Simulation summary

Formula & Case & Method & Remark & Result \\
\hline
dissociative ionization of gaseous CrO$_{2}$Cl into CrOCl + O⁺ + 2 e⁻ by electron impact & - & B2GP-PLYP-D3(BJ)//ωB97X-D3(BJ) & not checked against measurements; the double hybrid and the other functionals disagree; spin-contaminated & thermochemical threshold E$_{th}$(0 K) 17.34 eV \\
the gas-phase silylation InCl3 + SiH4 → In(SiH3)Cl2 + HCl & - & PBE0-D3(BJ)//ωB97X-D3(BJ) & not checked against measurements & molar reaction enthalpy Δ$_{r}$H at T = 298 K 45.0 kJ mol⁻¹ \\
amorphous InGaZnO4 (cooled at 270 K/ps) & O atom (bonded to 1 In, 1 Ga and 2 Zn; 3.67 Å from the defect) at interstitial H (charge +1; as a hydroxyl; nearest metals Zn at 2.4 Å, In at 2.6 Å, Ga at 2.6 Å, In at 2.8 Å and In at 2.9 Å) & HSE06 on r2SCAN geometries & such values missed their lab check; a learned potential made the glass & ¹⁷O quadrupole coupling constant (C_Q) -2.32 MHz \\
reaction MoCl(CO)$_{4}$(g) → MoCl(CO)$_{3}$(g) + CO(g) & - & ωB97M-V//ωB97X-D3(BJ) & not checked against measurements & ΔE$_{diss}$(0 K) 0.96 eV \\
gaseous SF5 & name: sulfur pentafluoride & PBE0-D3(BJ)//ωB97X-D3(BJ) & - & adiabatic ionization potential 9.74 eV \\
Ruddlesden–Popper (RP) compound Sr$_{2}$HfO$_{4}$ & SG P42/ncm, σ$_{ij}$ = 0 & r2SCAN+rVV10 & not checked against measurements & fraction of O character at the top of the valence band 0.93; fraction of Sr character at the top of the valence band 0.05; relative contribution of Hf orbitals to the CB edge 0.81; relative contribution of Sr orbitals to the CB edge 0.15 \\
gallium nitride (GaN) & Cu$_\text{Ga}$ defect, charge +1, spin 3/2, about C3v symmetry, nucleus: Cu with 4 N at 1.96 Å, part of the defect and with the most spin & HSE06 & transition-metal guests' couplings missed their lab check; much of the isotropic part may be the PAW potential's error; the orbital term is left out, and may be large & isotropic hyperfine coupling constant a$_{iso}$ for ⁶³Cu -265 MHz \\
polar o-HfO$_{2}$ with 12.5% of the cations replaced by Bi and 3.12% of the O sites left vacant as compensation & unstressed, one Hf$_{28}$Bi$_{4}$O$_{62}$ SQS, uniform polarization inversion, SA-type oxygen displacement across the cation planes, Pbcm structure on the path & r2SCAN+rVV10 & - & average anion displacement relative to the cations 0.760 Å; effective charge per anion over the polarization reversal path -2.09 e \\